Computed values

NH2(ads) on O-precovered Ir(111) with an O areal density of 7.8 × 10^14 cm⁻², surface cell area 1.03 nm²; rev-vdW-DF2; shortest N-Ir distance (adsorbate N, surface Ir) 2.09 Å; maximum N–H bond distance in the adsorbate 1.03 Å